Computed values

We ran r²SCAN on the (010) surface of MgNiIn [Pnma] (6.4 Å film) and found that its work function is 3.96 eV.

We ran PET-OMat-S (machine-learned potential) on tetragonal intermetallic Rh8Sn [I4/mmm, #139] and found that its Hill shear modulus is 97.72 GPa, its VRH-averaged elastic modulus E is 255.6 GPa, its C11 is 369.9 GPa, its C12 is 129.2 GPa, its C13 is 167.5 GPa and its C33 is 325.3 GPa.